With GGA-PBE, we obtain for a slab cut parallel to the (110) plane of ScPdSb (ca. 9 Å thick, in the ordered crystal's own setting, outermost Sb sites occupied by Ga) a density of states N(E) averaged over approximately E_F ± 0.2 eV of 0.552 states/eV per atom. Calculations on the (11-20) facet of rhombohedral ordered Zr0.5Ti0.5N [R-3m, no. 166] (4.7 Å thin film) with GGA-PBE yield a density of states N(E) averaged over approximately E_F ± 0.2 eV of 0.552 states/eV per atom. With GGA-PBE, we obtain for the (10-10) surface of Re [P63/mmc] (9.6 Å film) a density of states N(E) averaged over approximately E_F ± 0.2 eV of 0.906 states/eV per atom. With DFT-LDA, we obtain for the (100) facet of monoclinic ZrTi5N6 [C2/m, no. 12] (12.8 Å thin film) a density of states N(E) averaged over approximately E_F ± 0.2 eV of 0.412 states/eV per atom.